Calculated properties

Compound & Symmetry & System & Method & max. displacement of host atoms [Å] \\
\hline
tetragonal germanium monophosphide & I4mm, no. 107 & neutral point defect H_i, supercell size: 32 atoms & r²SCAN & 0.731 \\